BaSr2Nb3O9 (space group P4/mmm), +0.8% biaxial strain in the (110) plane by PET-OMat-S (machine-learned potential) → volume 14.0 Å³ per atom
SnSi7Ge8 (space group Cm), (100) in-plane biaxial strain of +1.2% by DFT (LDA) (remark: doubtful: the gap is so narrow that the bands may be inverted) → electron effective mass 0.12 electron masses
GeSi3 (space group Imm2) by HSE06@PBE → theoretical smallest direct gap 1.146 eV
terbium monoarsenide (space group I4/mmm), cell parameters taken from TbP by DFT-PBE → magnetic moment 0.00 μB per atom
InB3P4 (space group P-43m) by AM05 → formation energy 0.02 eV per atom
PdPt3Ge4 (space group Pm), +2.25% biaxial strain in the (010) plane, other dimensions held by DFT-PBE → theoretical band gap 0.00 eV
Co3Pt2Mn (space group P4/mmm) by WC → density of states within about 0.2 eV of the Fermi level 1.132 states/eV per atom, spin polarisation near the Fermi level -8.05 %, largest spin moment on one atom 2.259 μB
WCrSb2 (space group P-6m2) by MACE-MPA-0 (machine-learned potential) (remark: not the ground state; doubtful: it relaxed to a cell whose proportions differ from the given one's by over 8%) → bulk modulus 76 GPa
Ir2PtNiSi4 (space group Amm2) by PET-OMat-S (machine-learned potential) → shear modulus (Hill average) 70.31 GPa, Young's modulus (Hill average) 188.8 GPa, Poisson's ratio (Hill average) 0.343, longitudinal speed of sound in a polycrystal 5.054 km/s, transverse speed of sound in a polycrystal 2.473 km/s, elastic Debye temperature 346.9 K
strontium selenogallate (space group Cccm), (010) in-plane biaxial strain of -1.2% by DFT (LDA) → electron effective mass 0.32 electron masses
B2NP (space group P-3m1) by DFT (r2SCAN) (remark: doubtful: it includes the strain energy of another functional's geometry) → formation energy 1.29 eV per atom
GaGeSiO6 (space group P2) by DFT (LDA) → shortest distance from Si to its first shell of neighbours 1.603 Å, longest distance from Si to its first shell of neighbours 1.613 Å
AgBi2S3Br (space group P2_1/m), ε_[100] = +2.4%, uniaxial by DFT (LDA) → theoretical band gap 0.34 eV
Zr3Si3N8 (space group R3) by DFT-PBEsol → volume 11.6 Å³ per atom
tetragonal lead(II) titanate (space group P4mm), (001) in-plane biaxial strain of +0.8% by DFT-PBEsol → lowest optical phonon at the zone centre (negative if imaginary) 77.79 cm⁻¹, mean electronic relative permittivity 7.350, long-wavelength refractive index (mean over directions) 2.711, birefringence (extraordinary less ordinary index) -0.100; vs measured: unstrained PbTiO3 (P4mm): electronic permittivity = 7 (300 K), refractive index = 2.668 (ceramic, at 633 nm)
BaSrHf2O6 (space group Imm2), shear strain of +1.12% between the [100] and [010] directions by MS2 → electron effective mass 0.58 electron masses